Computed values

1. AuGa (space group I4/mcm): DFT-r2SCAN average QTAIM atomic volume of Au 28.9 Å^3, average QTAIM atomic volume of Ga 14.7 Å^3
2. BaVO$_3$ (space group C222$_1$): r2SCAN+U shortest V–O bond length 1.81 Å, shortest Ba–O bond length 2.80 Å